Simulation summary

According to PBEsol on rescaled r2SCAN geometries, the bound He–vacancy pair, with the vacancy on the Si site, in cobalt monosilicide in P2_13 (remark: not checked against measurements) has a log10 of the vacancy concentration per host atom required to trap 50% of the He at 100 °C of -51.0, a log10 of the vacancy concentration per host atom required to trap 50% of the He at 400 °C of -28.2 and a log10 of the vacancy concentration per host atom required to trap 50% of the He at 800 °C of -17.6.